crystal & space group & case & theory & remark & result \\
\hline
ordered Sc0.4Ga0.4Al0.2N & I4mm & - & DFT-PBEsol & doubtful: the gap is so narrow that the bands may be inverted & electron band mass 0.22 m0 \\
B4AlNAs4 & R3m & using the B4AlNP4 cell parameters & DFT-PBEsol & doubtful & total (electronic + ionic) dielectric constant 10.2 \\
MoWO4 & Cmmm & - & DFT-PBEsol & - & D(E) averaged from about 0.2 eV below to about 0.2 eV above EF 0.288 states/eV per atom \\
AlB7P8 & Pmm2 & - & r2SCAN+D3(BJ) & - & lattice parameter a 3.254 Å; b-axis length 7.239 Å; cell parameter along the c axis 11.49 Å; ρ 2.150 g/cm³; mean nearest-neighbour (NN) spacing 1.868 Å \\